Calculated properties

Ba3AsN in P63/mmc / r2SCAN+rVV10 / mean electron mass 0.42 electron masses
C10H8FNO4 in P-1 / r2SCAN+rVV10 / hole mass (at 8° from [01−1]) 2.8 m_e / hole mass (at 5° from [1−1−1]) 5.7 m_e / hole mass (at 15° from a) 19 m_e
Al₉Ca₂Sr in R3̄m / r²SCAN / absorption of a small sphere in water (400 to 700 nm) 12 μm²/μm³ / absorption of a small sphere in water (700 to 1350 nm) 3.5 μm²/μm³
ScTi2Co2 in P4/mbm / r²SCAN / mean Bader basin volume (Sc) 12.4 Å³ / mean Bader basin volume (Ti) 11.4 Å³ / mean Bader basin volume (Co) 20.1 Å³